Pt2Pb5 (space group R-3m) by r2SCAN meta-GGA -> elastic stiffness coefficient c33 72.29 GPa, elastic stiffness coefficient c44 23.44 GPa, Poisson's ratio (Hill) 0.393, longitudinal wave velocity of the polycrystalline aggregate 2.640 km s⁻¹, polycrystalline transverse sound velocity 1.111 km s⁻¹, Debye temperature (elastic) 124.7 K
TiGe2O6 (space group P-31m), same cell size and shape as ZrGe2O6 by GGA-PBEsol -> elastic stiffness coefficient c33 252.2 GPa, elastic stiffness coefficient c44 118.4 GPa, Poisson's ratio (Hill) 0.216, longitudinal wave velocity of the polycrystalline aggregate 7.713 km s⁻¹, polycrystalline transverse sound velocity 4.640 km s⁻¹, Debye temperature (elastic) 698.0 K
YZn2Al (space group P63/mmc) by r2SCAN meta-GGA -> elastic stiffness coefficient c33 88.89 GPa, elastic stiffness coefficient c44 62.09 GPa, Poisson's ratio (Hill) 0.252, longitudinal wave velocity of the polycrystalline aggregate 5.066 km s⁻¹, polycrystalline transverse sound velocity 2.917 km s⁻¹, Debye temperature (elastic) 362.4 K
Sc4SeS2 (space group R-3m) by rVV10 -> elastic stiffness coefficient c33 137.4 GPa, elastic stiffness coefficient c44 45.21 GPa, Poisson's ratio (Hill) 0.274